Relaxed structures from a DFT study of these cases:
- C on Ga's site with added H near the interface of Si3N4 on the polar faces of GaN
- C on Ga's site near the interface of Si3N4 on the polar faces of GaN

They can include metastable forms and reference structures, such as a clean host or a free molecule. Learned potentials proposed many of the starting structures, and made any amorphous part.

A periodic cell (CGa74H21N146Si50, charge +1), relaxed in r2SCAN:
292
Lattice="11.4786 0 0 -0.4415 11.4701 0 -0.2932 -0.2245 23.9293" pbc="T T T"
H 7.253 10.307 0.025
N 10.158 1.236 0.45
N 0.032 6.636 0.543
N 9.182 4.411 0.69
N 6.992 1.972 0.815
N 3.839 2.719 0.845
N 0.762 3.574 0.841
N 6.131 4.987 0.772
N 2.168 8.863 0.847
N 10.539 9.643 0.796
N 4.306 11.09 0.783
N 1.685 0.439 0.855
N 3.057 5.783 0.883
N 8.305 7.362 0.935
N 5.265 8.083 0.913
N 7.418 10.408 1.016
Ga 8.738 2.507 1.259
Ga 9.231 10.98 1.326
Ga 0.402 1.687 1.367
Ga 5.69 3.179 1.419
Ga 10.949 4.882 1.425
Ga 4.752 6.267 1.432
Ga 1.781 7.036 1.375
Ga 10.135 7.846 1.355
Ga 0.842 10.19 1.4
Ga 6.53 0.276 1.456
Ga 3.375 0.905 1.46
Ga 2.582 4.09 1.475
Ga 7.846 5.567 1.469
Ga 3.917 9.343 1.51
Ga 7 8.621 1.571
N 0.354 1.754 3.349
N 8.795 2.518 3.285
N 10.104 7.857 3.324
N 9.217 10.948 3.309
N 6.534 0.202 3.414
N 3.475 0.958 3.414
N 5.652 3.273 3.383
N 2.565 4.014 3.425
N 10.963 4.845 3.351
N 7.873 5.561 3.395
N 4.811 6.327 3.41
N 1.687 7.1 3.367
N 3.908 9.37 3.434
N 0.817 10.133 3.376
N 7.003 8.621 3.478
Ga 1.681 0.462 3.994
Ga 10.09 1.247 3.999
Ga 7.01 2.005 3.964
Ga 3.898 2.745 4.035
Ga 0.796 3.523 4.011
Ga 9.208 4.28 3.998
Ga 6.102 5.041 4.038
Ga 3.017 5.821 4
Ga -0.056 6.613 4.029
Ga 8.351 7.345 4.029
Ga 2.118 8.869 4.042
Ga 10.531 9.66 3.982
Ga 7.456 10.433 4.024
Ga 5.233 8.094 4.079
Ga 4.342 11.167 4.066
N 7.002 1.996 5.941
N 10.53 9.667 5.942
N 1.685 0.474 5.971
N 10.089 1.236 5.967
N 3.897 2.76 5.99
N 0.796 3.533 5.977
N 9.208 4.293 5.964
N 6.115 5.05 5.99
N 3.006 5.829 5.978
N -0.078 6.599 5.985
N 8.346 7.357 5.98
N 5.236 8.109 6.024
N 2.123 8.882 6.001
N 7.454 10.416 5.986
N 4.338 11.17 6.014
Ga 6.558 0.216 6.605
Ga 3.442 0.98 6.627
Ga 0.375 1.746 6.63
Ga 8.757 2.501 6.589
Ga 5.67 3.254 6.597
Ga 2.57 4.038 6.606
Ga 10.97 4.813 6.618
Ga 7.883 5.576 6.591
Ga 4.773 6.314 6.613
Ga 1.686 7.099 6.631
Ga 10.103 7.91 6.607
Ga 7.016 8.628 6.614
Ga 3.892 9.382 6.623
Ga 0.802 10.171 6.64
Ga 9.22 10.924 6.628
N 8.748 2.506 8.544
N 6.547 0.196 8.572
N 3.448 0.986 8.586
N 0.384 1.752 8.608
N 5.665 3.255 8.555
N 2.568 4.038 8.57
N 10.972 4.832 8.602
N 7.882 5.603 8.556
N 4.763 6.304 8.569
N 1.651 7.101 8.61
N 10.112 7.966 8.558
N 7.033 8.61 8.595
N 3.895 9.359 8.569
N 0.815 10.176 8.609
N 9.221 10.924 8.583
Ga 9.183 4.293 9.138
Ga 10.083 1.239 9.203
Ga 6.984 1.984 9.189
Ga 3.892 2.769 9.218
Ga 0.826 3.533 9.238
Ga 6.112 5.037 9.155
Ga 2.981 5.819 9.208
Ga -0.142 6.657 9.187
Ga 8.411 7.37 9.168
Ga 5.24 8.091 9.151
Ga 2.123 8.89 9.227
Ga 7.46 10.416 9.194
Ga 4.314 11.153 9.177
Ga 1.708 0.466 9.296
Ga 10.554 9.72 9.39
N 10.055 1.273 11.138
N 9.156 4.313 11.069
N 6.117 5.016 11.113
N 5.303 8.046 11.089
N 4.276 11.098 11.115
N 6.971 1.959 11.161
N 3.886 2.794 11.178
N 0.813 3.566 11.237
N 2.92 5.848 11.158
N -0.403 6.77 11.222
N 8.671 7.348 11.192
N 2.137 8.855 11.183
N 7.459 10.396 11.163
N 1.744 0.476 11.283
N 10.586 9.832 11.337
Ga 6.481 0.144 11.713
Ga 8.746 2.529 11.713
Ga 10.9 4.795 11.678
Ga 4.751 6.275 11.708
Ga 7.063 8.615 11.716
Ga 3.942 9.288 11.748
Ga 5.656 3.223 11.787
Ga 7.839 5.54 11.756
Ga 1.602 7.127 11.824
Ga 3.505 0.988 11.861
Ga 0.343 1.715 11.852
Ga 2.583 4.076 11.934
C 9.932 7.352 11.854
Ga 9.183 10.993 11.864
Ga 0.881 10.129 11.999
N 9.939 7.564 13.218
H 0.194 1.553 13.39
N 6.093 -0.038 13.536
H 3.865 1.159 13.458
N 8.928 2.925 13.562
N 10.784 5.128 13.594
N 4.98 6.091 13.595
N 6.958 8.239 13.559
N 8.04 5.713 13.664
N 1.402 7.117 13.726
N 4.053 8.674 13.735
N 2.933 4.262 13.799
N 9.015 -0.012 13.945
N 5.569 3.137 13.854
H -0.04 4.447 14.031
N 1.563 9.796 13.957
H 6.536 3.373 14.102
Si 9.124 4.52 14.118
Si 8.334 7.365 14.082
H 4.264 9.612 14.115
Si -0.184 6.745 14.197
Si 5.465 7.592 14.188
Si 4.541 4.631 14.354
Si 5.542 1.3 14.542
H 0.447 2.622 14.467
Si 2.386 8.338 14.485
H 9.312 10.961 14.493
Si 6.946 11.18 14.613
Si 8.815 1.689 14.725
N 0.542 3.373 15.158
Si 0.904 10.585 15.249
N 7.22 1.367 15.261
Si 2.168 3.881 15.269
N 1.516 0.793 15.496
N 8.524 7.906 15.74
N 10.678 10.616 15.668
N 3.364 2.718 15.841
N 9.194 4.299 15.776
N 4.637 0.427 15.895
N 10.085 1.81 15.915
N -0.413 6.794 15.931
N 5.715 7.63 15.89
N 6.584 10.162 15.904
N 4.7 4.818 16.079
Si 10.609 3.426 16.189
N 2.817 8.024 16.157
Si -0.108 0.78 16.274
Si 3.012 1.158 16.283
H 9.047 5.09 16.391
N 1.945 5.248 16.375
Si 7.059 8.59 16.402
Si 9.807 7.59 16.857
Si 4.391 7.907 16.895
N 1.304 10.015 16.89
Si 5.269 10.85 16.91
H 6.409 2.04 17.045
Si 4.532 3.326 16.978
Si 0.492 5.744 17.124
Si 3.439 5.381 17.194
Si -0.348 10.184 17.295
N 4.261 9.552 17.523
N 11.076 4.209 17.605
Si 2.523 9.15 17.601
N 5.688 2.341 17.708
H 6.807 6.021 17.814
N 2.584 1.342 17.928
N 10.299 8.903 17.913
N -0.139 0.3 17.995
N 9.388 6.43 18.035
N 4.066 6.682 18.089
N 7.119 8.748 18.119
N 6.854 0.104 18.156
N 3.483 3.989 18.186
H 2.048 0.599 18.349
N 0.596 6.752 18.543
H 8.741 2.132 18.67
Si 7.925 5.977 18.771
Si 2.666 2.72 18.939
Si 7.38 10.348 18.861
Si 5.916 1.263 19.143
N 9.657 2.196 19.108
Si 10.067 3.877 19.053
N 8.361 4.419 19.326
Si 10.56 6.507 19.336
N 2.11 8.837 19.326
Si 10.371 0.673 19.416
N 8.983 10.662 19.487
Si 10.107 9.284 19.627
Si 6.507 8.112 19.698
Si 4.277 6.264 19.817
N 4.978 -0.073 19.943
Si 1.597 7.258 19.923
N 1.29 3.018 19.964
N 3.81 2.293 20.122
N 10.932 4.983 20.058
N 5.425 4.891 20.159
N 2.556 5.851 20.25
N 7.501 6.846 20.223
N 9.892 7.756 20.288
N 4.899 7.913 20.252
N 6.644 9.74 20.295
N 6.404 2.467 20.357
Si 7.117 4.034 20.433
N 2.143 0.31 20.51
Si 1.123 4.647 20.61
N -0.028 9.878 20.573
Si 1.721 10.054 20.578
Si 3.778 0.731 20.797
Si 4.898 3.357 20.756
Si 4.784 9.726 20.794
N 10.989 0.925 21.135
Si 1.13 1.589 21.06
H -0.391 10.687 21.095
N 0.698 7.36 21.542
Si 8.696 7.357 21.457
H 0.157 8.225 21.501
N 3.142 9.868 21.668
Si 7.264 10.081 21.904
N 8.367 0.272 22.143
N 7.363 4.299 22.172
N 0.772 4.826 22.317
N 8.209 8.732 22.304
N 4.522 3.629 22.415
N 9.548 6.021 22.356
N 5.535 10.137 22.392
H 7.564 0.81 22.492
N 4.081 0.931 22.474
Si 9.803 1.252 22.503
N 1.676 2.296 22.541
N 10.121 3.029 22.521
H 5.492 6.116 22.564
Si -0.163 6.236 22.645
Si 8.969 4.393 22.839
Si 5.787 4.72 22.949
Si 0.382 3.35 23.047
Si 4.057 10.818 22.959
Si 3.431 2.4 23.051
H 10.181 9.405 23.704
H 5.008 7.91 23.822
H 1.935 8.64 23.754
H 7.958 7.29 23.853

A periodic cell (CGa74H21N146Si50, charge -1), relaxed in r2SCAN:
292
Lattice="11.4786 0 0 -0.4415 11.4701 0 -0.2932 -0.2245 23.9293" pbc="T T T"
H 7.226 10.287 0.016
N 10.154 1.222 0.441
N 0.025 6.617 0.542
N 9.178 4.395 0.681
N 1.672 0.415 0.831
N 6.984 1.949 0.792
N 3.833 2.7 0.841
N 0.757 3.552 0.834
N 6.128 4.966 0.769
N 2.151 8.841 0.833
N 10.525 9.621 0.785
N 4.295 11.077 0.774
N 3.044 5.758 0.86
N 8.293 7.341 0.921
N 5.249 8.063 0.892
N 7.406 10.388 1.004
Ga 8.728 2.482 1.257
Ga 9.22 10.957 1.323
Ga 0.393 1.662 1.368
Ga 5.684 3.153 1.415
Ga 10.944 4.857 1.424
Ga 4.737 6.244 1.419
Ga 1.773 7.012 1.377
Ga 10.123 7.825 1.354
Ga 0.825 10.168 1.397
Ga 6.519 0.258 1.455
Ga 3.356 0.885 1.458
Ga 2.575 4.069 1.475
Ga 7.839 5.546 1.467
Ga 3.9 9.324 1.492
Ga 6.985 8.598 1.559
N 0.333 1.709 3.343
N 8.778 2.473 3.27
N 10.95 4.802 3.339
N 10.085 7.819 3.31
N 9.198 10.911 3.3
N 6.508 0.171 3.402
N 3.442 0.919 3.408
N 5.63 3.229 3.369
N 2.549 3.972 3.411
N 7.855 5.52 3.379
N 4.792 6.288 3.381
N 1.672 7.063 3.355
N 3.882 9.339 3.409
N 0.787 10.097 3.365
N 6.979 8.587 3.459
Ga 1.653 0.416 4.017
Ga 10.069 1.204 4.014
Ga 6.99 1.97 3.972
Ga 3.876 2.702 4.044
Ga 0.782 3.475 4.013
Ga 9.192 4.236 3.988
Ga 6.078 5 4.024
Ga 3.002 5.776 3.997
Ga -0.075 6.572 4.027
Ga 8.329 7.307 4.024
Ga 2.093 8.838 4.037
Ga 10.505 9.617 3.995
Ga 7.433 10.402 4.018
Ga 5.202 8.056 4.058
Ga 4.315 11.131 4.064
N 6.975 1.956 5.934
N 9.189 4.229 5.927
N 2.992 5.76 5.949
N 10.487 9.602 5.95
N 1.641 0.401 5.989
N 10.06 1.175 5.977
N 3.863 2.695 5.991
N 0.779 3.457 5.962
N 6.08 4.99 5.955
N -0.095 6.54 5.963
N 8.31 7.304 5.952
N 5.187 8.059 5.983
N 2.087 8.845 5.98
N 7.421 10.386 5.963
N 4.301 11.126 6.001
Ga 6.517 0.178 6.604
Ga 8.732 2.453 6.604
Ga 5.635 3.207 6.609
Ga 2.54 3.982 6.623
Ga 10.952 4.744 6.605
Ga 7.853 5.507 6.564
Ga 4.755 6.26 6.608
Ga 1.684 7.045 6.606
Ga 10.069 7.827 6.629
Ga 6.968 8.587 6.576
Ga 3.857 9.334 6.623
Ga 3.396 0.918 6.651
Ga 0.344 1.685 6.666
Ga 0.751 10.095 6.68
Ga 9.182 10.859 6.653
N 10.964 4.727 8.535
N 7.844 5.496 8.478
N 4.764 6.24 8.543
N 1.706 7.044 8.524
N 6.95 8.597 8.493
N 6.479 0.174 8.552
N 3.362 0.904 8.606
N 0.344 1.661 8.64
N 8.72 2.446 8.551
N 5.612 3.192 8.555
N 2.531 3.967 8.575
N 10.067 7.824 8.558
N 3.85 9.32 8.553
N 9.167 10.838 8.623
N 0.717 10.058 8.669
Ga 9.181 4.265 9.131
Ga 5.204 8.037 9.138
Ga 10.035 1.168 9.229
Ga 6.95 1.947 9.2
Ga 3.84 2.691 9.235
Ga 6.106 4.974 9.176
Ga 2.987 5.753 9.214
Ga -0.07 6.548 9.191
Ga 8.287 7.295 9.152
Ga 2.097 8.801 9.246
Ga 7.361 10.363 9.179
Ga 4.259 11.101 9.19
Ga 0.788 3.46 9.287
Ga 1.627 0.343 9.359
Ga 10.426 9.539 9.407
N 0.081 6.498 11.024
N 8.161 7.304 10.977
N 9.193 4.317 11.052
N 6.129 4.91 11.125
N 5.202 8.011 11.063
N 7.234 10.413 11.122
N 4.184 11.069 11.129
N 9.982 1.195 11.17
N 6.952 1.945 11.169
N 3.834 2.669 11.188
N 3.058 5.722 11.15
N 2.189 8.759 11.186
N 0.794 3.417 11.29
N 1.603 0.247 11.358
N 9.995 9.554 11.465
Ga 10.963 4.876 11.632
Ga 6.986 8.56 11.621
Ga 6.352 0.168 11.715
Ga 8.733 2.58 11.707
Ga 7.88 5.637 11.68
Ga 4.825 6.216 11.695
Ga 3.94 9.239 11.739
Ga 5.605 3.179 11.763
Ga 1.702 6.975 11.783
Ga 3.378 0.89 11.902
Ga 0.282 1.606 11.904
Ga 2.575 4.002 11.92
Ga 8.861 11.027 11.897
Ga 1.014 9.866 12.228
C 10.701 8.904 12.41
H 0.108 1.472 13.449
N 10.175 8.122 13.434
H 3.682 1.1 13.47
N 6.068 0.046 13.569
N 8.928 3.035 13.56
N 10.824 5.316 13.585
N 8.213 5.934 13.601
N 5.088 6.106 13.603
N 7.001 8.39 13.555
N 1.513 7.159 13.743
N 2.973 4.298 13.796
N 4.138 8.672 13.76
N 8.987 0.043 13.929
N 5.565 3.139 13.871
H 6.55 3.374 14.047
H 0.035 4.677 14.013
Si 8.469 7.594 13.986
Si 9.193 4.672 14.074
H 4.346 9.623 14.106
N 1.764 9.841 14.089
Si -0.109 6.937 14.194
Si 5.569 7.622 14.179
Si 4.578 4.67 14.348
H 0.45 2.707 14.401
H 9.304 11.014 14.439
Si 2.503 8.332 14.522
Si 5.583 1.371 14.598
Si 6.935 11.224 14.618
Si 8.821 1.781 14.709
N 0.566 3.432 15.117
N 7.25 1.421 15.289
Si 2.195 3.924 15.254
Si 0.986 10.619 15.305
N 1.55 0.835 15.52
N 9.229 4.38 15.738
N 8.574 8.003 15.736
N 10.739 10.644 15.674
N 4.668 0.483 15.94
N 10.109 1.86 15.89
N 3.385 2.761 15.858
N 5.772 7.66 15.902
N 6.6 10.214 15.924
N -0.349 6.87 15.954
Si 10.633 3.487 16.141
N 4.726 4.856 16.087
N 2.875 8.028 16.211
Si -0.086 0.82 16.254
Si 3.042 1.203 16.3
H 9.108 5.168 16.36
N 1.972 5.275 16.387
Si 7.105 8.635 16.392
Si 9.843 7.65 16.843
Si 4.457 7.932 16.916
Si 5.292 10.884 16.928
Si 4.556 3.369 16.986
N 1.352 10.061 16.952
H 6.437 2.089 17.061
Si 0.518 5.795 17.111
Si 3.465 5.42 17.196
Si -0.312 10.227 17.31
N 11.091 4.242 17.583
Si 2.569 9.162 17.621
N 4.305 9.579 17.553
N 5.717 2.39 17.726
H 6.829 6.058 17.8
N 2.61 1.378 17.943
N 10.34 8.944 17.933
N -0.129 0.346 17.989
N 9.413 6.479 18.025
N 4.119 6.7 18.11
N 7.148 8.785 18.122
N 6.887 0.144 18.174
N 3.51 4.029 18.201
H 2.069 0.634 18.355
H 8.763 2.157 18.64
N 0.626 6.773 18.561
Si 7.951 6.012 18.749
Si 2.688 2.758 18.941
Si 7.406 10.378 18.867
Si 10.082 3.906 19.024
Si 5.944 1.294 19.148
N 9.664 2.227 19.108
N 8.373 4.451 19.308
Si 10.58 6.535 19.326
N 2.145 8.846 19.349
Si 10.384 0.705 19.408
N 9.006 10.689 19.499
Si 10.133 9.31 19.634
Si 6.53 8.139 19.69
Si 4.302 6.284 19.826
N 4.999 -0.046 19.946
Si 1.619 7.272 19.939
N 1.304 3.039 19.961
N 10.941 5.003 20.047
N 3.82 2.322 20.134
N 5.445 4.911 20.176
N 7.521 6.868 20.212
N 2.58 5.869 20.268
N 9.915 7.778 20.294
N 4.927 7.935 20.266
N 6.662 9.764 20.297
N 6.423 2.494 20.365
Si 7.13 4.069 20.422
N 2.162 0.324 20.507
Si 1.128 4.663 20.606
N -0.005 9.895 20.592
Si 1.742 10.067 20.583
Si 3.795 0.755 20.792
Si 4.917 3.375 20.765
Si 4.804 9.745 20.793
Si 1.145 1.604 21.05
N 11.004 0.944 21.128
H -0.364 10.712 21.103
Si 8.71 7.371 21.449
H 0.172 8.233 21.52
N 0.712 7.368 21.561
N 3.16 9.879 21.671
Si 7.278 10.096 21.904
N 8.376 0.286 22.136
N 7.373 4.316 22.167
N 0.772 4.827 22.313
N 9.553 6.026 22.35
N 8.22 8.745 22.299
N 4.53 3.636 22.421
N 5.55 10.155 22.393
H 7.579 0.815 22.51
N 4.093 0.94 22.471
Si 9.813 1.258 22.499
N 1.687 2.303 22.534
N 10.127 3.033 22.516
H 5.503 6.12 22.577
Si -0.16 6.236 22.648
Si 8.974 4.395 22.837
Si 3.437 2.402 23.049
Si 0.387 3.349 23.042
Si 5.796 4.721 22.952
Si 4.064 10.826 22.955
H 1.909 8.613 23.741
H 10.159 9.381 23.693
H 7.948 7.259 23.838
H 4.992 7.888 23.801

A periodic cell (CGa74H21N146Si50, charge -2, net moment 1 μB), relaxed in r2SCAN:
292
Lattice="11.4786 0 0 -0.4415 11.4701 0 -0.2932 -0.2245 23.9293" pbc="T T T"
H 7.216 10.312 0.014
N 10.159 1.225 0.439
N 0.03 6.618 0.542
N 9.179 4.395 0.681
N 1.684 0.423 0.825
N 6.987 1.957 0.782
N 3.835 2.706 0.841
N 0.761 3.556 0.833
N 6.128 4.97 0.764
N 3.056 5.762 0.842
N 2.164 8.847 0.815
N 10.534 9.626 0.767
N 4.298 11.086 0.783
N 8.296 7.344 0.912
N 5.254 8.068 0.874
N 7.409 10.4 1
Ga 8.73 2.488 1.251
Ga 10.129 7.829 1.336
Ga 9.227 10.963 1.307
Ga 0.402 1.668 1.356
Ga 5.688 3.16 1.411
Ga 10.946 4.86 1.415
Ga 4.746 6.251 1.411
Ga 1.787 7.017 1.354
Ga 0.838 10.173 1.375
Ga 6.522 0.27 1.451
Ga 3.366 0.893 1.458
Ga 2.581 4.078 1.468
Ga 7.841 5.549 1.453
Ga 6.988 8.607 1.537
Ga 3.913 9.33 1.484
N 0.352 1.724 3.324
N 8.788 2.485 3.257
N 10.963 4.806 3.324
N 1.697 7.073 3.327
N 10.1 7.827 3.289
N 0.811 10.109 3.344
N 9.214 10.924 3.28
N 6.522 0.188 3.394
N 3.467 0.934 3.402
N 5.647 3.242 3.364
N 2.567 3.988 3.402
N 7.866 5.526 3.362
N 4.809 6.303 3.371
N 6.989 8.6 3.434
N 3.907 9.353 3.397
Ga 1.675 0.436 3.991
Ga 10.087 1.224 3.987
Ga 7.006 1.982 3.973
Ga 3.894 2.719 4.041
Ga 0.801 3.488 4.003
Ga 9.205 4.248 3.977
Ga 6.092 5.013 4.02
Ga 3.022 5.791 3.992
Ga -0.047 6.576 3.989
Ga 8.333 7.316 3.989
Ga 2.12 8.845 4.009
Ga 10.525 9.629 3.962
Ga 7.444 10.412 3.993
Ga 5.221 8.069 4.056
Ga 4.336 11.143 4.064
N 10.09 1.209 5.939
N 7.001 1.968 5.933
N 0.81 3.477 5.946
N 9.209 4.246 5.91
N 6.099 5.009 5.948
N 3.021 5.783 5.942
N -0.051 6.538 5.911
N 8.311 7.312 5.906
N 2.133 8.855 5.942
N 10.52 9.617 5.912
N 7.438 10.399 5.929
N 1.681 0.441 5.951
N 3.893 2.723 5.983
N 5.216 8.077 5.979
N 4.334 11.141 6
Ga 10.086 7.802 6.521
Ga 6.553 0.188 6.616
Ga 3.436 0.945 6.642
Ga 0.372 1.708 6.649
Ga 8.76 2.472 6.601
Ga 5.666 3.227 6.61
Ga 2.567 4.008 6.622
Ga 10.976 4.757 6.588
Ga 7.874 5.523 6.556
Ga 4.78 6.282 6.618
Ga 1.71 7.069 6.595
Ga 6.999 8.608 6.574
Ga 3.888 9.348 6.631
Ga 0.816 10.127 6.594
Ga 9.197 10.897 6.579
N 10.084 7.772 8.414
N 8.758 2.458 8.543
N 5.656 3.216 8.55
N 10.986 4.739 8.508
N 7.872 5.512 8.463
N 1.729 7.087 8.51
N 6.994 8.628 8.491
N 9.202 10.882 8.524
N 6.544 0.176 8.569
N 3.427 0.943 8.59
N 0.38 1.693 8.617
N 2.565 4.008 8.57
N 4.792 6.274 8.55
N 3.883 9.341 8.562
N 0.81 10.118 8.55
Ga 10.504 9.528 9.005
Ga 9.207 4.282 9.134
Ga 8.325 7.312 9.142
Ga 10.077 1.18 9.23
Ga 6.989 1.963 9.207
Ga 3.884 2.738 9.23
Ga 6.139 5.005 9.184
Ga 3.004 5.802 9.232
Ga -0.052 6.56 9.166
Ga 5.251 8.069 9.164
Ga 7.451 10.373 9.217
Ga 4.313 11.122 9.194
Ga 1.685 0.397 9.315
Ga 0.816 3.5 9.282
Ga 2.115 8.841 9.258
N 10.46 9.35 10.87
N 9.205 4.329 11.048
N 0.098 6.491 10.983
N 8.188 7.322 10.957
N 6.152 4.952 11.121
N 5.239 8.06 11.088
N 4.268 11.093 11.131
N 10.038 1.232 11.169
N 6.987 1.954 11.172
N 3.89 2.753 11.18
N 3.056 5.804 11.165
N 2.152 8.851 11.216
N 7.416 10.416 11.182
N 1.728 0.402 11.301
N 0.825 3.475 11.27
Ga 6.457 0.153 11.732
Ga 8.768 2.593 11.716
Ga 10.961 4.911 11.655
Ga 7.911 5.668 11.71
Ga 4.84 6.25 11.707
Ga 7.053 8.563 11.698
Ga 5.663 3.222 11.775
Ga 1.643 7.049 11.819
Ga 3.945 9.261 11.764
Ga 3.494 0.979 11.863
Ga 0.344 1.685 11.88
Ga 2.59 4.071 11.919
C 10.573 9.881 11.967
Ga 8.985 11.104 12.085
Ga 1.086 10.115 12.231
H 0.183 1.486 13.42
H 3.804 1.152 13.463
N 6.095 0.028 13.575
N 8.916 2.984 13.579
N 10.795 5.241 13.592
N 8.108 5.836 13.632
N 5.045 6.108 13.615
N 7.007 8.332 13.611
N 10.045 7.962 13.698
N 2.96 4.28 13.809
N 1.428 7.159 13.76
N 4.097 8.666 13.773
N 5.57 3.149 13.871
N 8.976 0.062 14.038
H 0.005 4.606 14.007
H 6.547 3.389 14.082
Si 9.16 4.629 14.079
Si 8.495 7.504 14.095
H 4.293 9.607 14.145
N 1.726 9.858 14.088
Si -0.244 6.936 14.211
Si 5.548 7.615 14.197
H 0.438 2.683 14.446
Si 4.567 4.665 14.355
Si 2.434 8.313 14.518
H 9.29 11.012 14.536
Si 5.549 1.356 14.579
Si 6.919 11.215 14.677
Si 8.786 1.776 14.769
N 0.558 3.401 15.167
N 7.201 1.417 15.335
Si 2.18 3.913 15.27
Si 0.925 10.604 15.315
N 1.518 0.818 15.541
N 10.687 10.653 15.706
N 9.206 4.35 15.754
N 4.638 0.454 15.937
N 10.081 1.859 15.945
N 3.373 2.739 15.865
N 5.702 7.65 15.924
N 8.467 7.871 15.875
N -0.362 6.798 16.025
N 6.571 10.184 15.963
N 4.717 4.833 16.1
Si 10.616 3.483 16.173
N 2.818 8.026 16.221
Si -0.112 0.82 16.292
Si 3.019 1.181 16.304
H 9.059 5.149 16.356
N 1.965 5.249 16.417
Si 7.049 8.587 16.445
Si 9.818 7.589 16.874
Si 4.396 7.926 16.926
Si 5.256 10.863 16.941
Si 4.545 3.344 16.991
N 1.298 10.043 16.96
H 6.405 2.045 17.061
Si 0.507 5.771 17.144
Si 3.459 5.396 17.212
Si -0.364 10.207 17.325
N 11.078 4.213 17.625
Si 2.52 9.155 17.628
N 4.254 9.572 17.572
N 5.697 2.359 17.737
H 6.813 6.051 17.843
N -0.152 0.328 18.025
N 2.592 1.356 17.953
N 10.31 8.917 17.96
N 9.405 6.447 18.093
N 4.087 6.688 18.127
N 6.862 0.122 18.196
N 3.509 4.005 18.217
N 7.083 8.768 18.17
H 2.022 0.625 18.349
H 8.757 2.139 18.633
N 0.618 6.742 18.61
Si 7.936 5.999 18.79
Si 2.672 2.738 18.946
Si 7.374 10.355 18.892
Si 10.064 3.89 19.049
N 9.632 2.208 19.148
Si 5.927 1.275 19.159
N 8.353 4.43 19.336
Si 10.356 0.687 19.43
Si 10.571 6.514 19.37
N 2.12 8.838 19.368
N 8.979 10.669 19.526
Si 6.505 8.123 19.726
Si 10.116 9.291 19.653
Si 4.282 6.273 19.839
N 4.981 -0.061 19.966
N 1.291 3.025 19.971
Si 1.61 7.26 19.96
N 3.797 2.308 20.149
N 10.922 4.978 20.086
N 5.433 4.9 20.188
N 2.572 5.854 20.296
N 7.502 6.859 20.254
N 9.909 7.766 20.334
N 4.901 7.919 20.298
N 6.639 9.752 20.331
N 6.398 2.475 20.38
Si 7.114 4.043 20.436
N 2.144 0.312 20.523
Si 1.118 4.65 20.615
N -0.025 9.883 20.619
Si 1.721 10.056 20.599
Si 3.776 0.743 20.803
Si 4.896 3.365 20.767
Si 4.785 9.734 20.814
N 10.99 0.933 21.146
Si 1.131 1.594 21.057
H -0.383 10.701 21.128
Si 8.697 7.368 21.472
H 0.169 8.228 21.542
N 0.71 7.364 21.587
N 3.142 9.871 21.694
Si 7.264 10.091 21.924
N 8.363 0.283 22.153
N 7.365 4.298 22.177
N 0.771 4.823 22.326
N 8.208 8.742 22.327
N 4.518 3.633 22.425
N 9.544 6.021 22.369
N 5.534 10.147 22.417
H 7.566 0.817 22.521
N 4.08 0.936 22.481
Si 9.805 1.255 22.503
N 1.677 2.296 22.54
N 10.121 3.029 22.521
H 5.5 6.116 22.573
Si -0.165 6.23 22.654
Si 8.969 4.39 22.837
Si 5.788 4.716 22.947
Si 0.381 3.346 23.043
Si 4.051 10.825 22.965
Si 3.427 2.401 23.051
H 1.931 8.622 23.723
H 10.166 9.386 23.676
H 7.951 7.268 23.831
H 4.991 7.893 23.783
